DFT results

Tl2Pt2O7 (space group Fd-3m)
functional: r²SCAN
highest polar longitudinal frequency: 679 cm-1

CoAlO₃ (space group R3̄)
functional: r²SCAN+U
highest polar longitudinal frequency: 804 cm-1

tavorite-type V(PO₄)F
functional: r²SCAN+U and HSE06
highest polar longitudinal frequency: 1200 cm-1

MgScO(BO₃) (space group Pmc2₁)
functional: r²SCAN
highest polar longitudinal frequency: 1424 cm-1